Ta3B2 (space group P4/mbm) / r²SCAN (remark: not checked against measurements) / share of the Fermi surface area (open sheets) 78 % / share of the Fermi surface area (closed hole pockets) 18 % / share of the Fermi surface area (closed electron pockets) 3 %
Ni5Al3 (space group Cmmm), with the a axis shorter than b / r²SCAN (remark: not checked against measurements) / share of the Fermi surface area (open sheets) 100 %
MgZn2-type LuOs2 / r²SCAN (remark: not checked against measurements) / share of the Fermi surface area (open sheets) 96 % / share of the Fermi surface area (closed hole pockets) 3 %
ScGe (space group Cmcm) / r²SCAN (remark: not checked against measurements) / share of the Fermi surface area (open sheets) 100 %
MgAlSi (space group Pnma) / r²SCAN (remark: not checked against measurements) / share of the Fermi surface area (open sheets) 92 % / share of the Fermi surface area (closed hole pockets) 4 % / share of the Fermi surface area (closed electron pockets) 4 %
β′-AgZn (space group Pm-3m) / r²SCAN (remark: not checked against measurements) / share of the Fermi surface area (open sheets) 86 % / share of the Fermi surface area (closed hole pockets) 14 %
Nb2SnC MAX phase / r²SCAN (remark: not checked against measurements) / share of the Fermi surface area (closed electron pockets) 19 % / share of the Fermi surface area (open sheets) 81 %
fluorite-type AuAl2 / r²SCAN (remark: not checked against measurements) / share of the Fermi surface area (open sheets) 90 % / share of the Fermi surface area (closed hole pockets) 10 %
stage-1 LiC6 / r²SCAN (remark: not checked against measurements) / share of the Fermi surface area (open sheets) 100 %
Heusler MgNi2In (space group Fm-3m) / r²SCAN (remark: not checked against measurements) / share of the Fermi surface area (open sheets) 80 % / share of the Fermi surface area (closed hole pockets) 20 %
D022 Al3Ta, D022 structure / r²SCAN (remark: not checked against measurements) / share of the Fermi surface area (closed electron pockets) 45 % / share of the Fermi surface area (closed hole pockets) 54 %
hexagonal NbB2 / r²SCAN (remark: not checked against measurements) / share of the Fermi surface area (open sheets) 72 % / share of the Fermi surface area (closed electron pockets) 27 %
cubic TaN / r²SCAN (remark: not checked against measurements; the lattice has imaginary phonons at 295 K in one or more functionals) / share of the Fermi surface area (open sheets) 56 % / share of the Fermi surface area (closed electron pockets) 44 %
Cu3Al (space group Pmmn), with the a axis shorter than b / r²SCAN (remark: not checked against measurements) / share of the Fermi surface area (open sheets) 92 % / share of the Fermi surface area (closed hole pockets) 8 %
L10 MgIn / r²SCAN (remark: not checked against measurements) / share of the Fermi surface area (open sheets) 83 % / share of the Fermi surface area (closed electron pockets) 13 % / share of the Fermi surface area (closed hole pockets) 4 %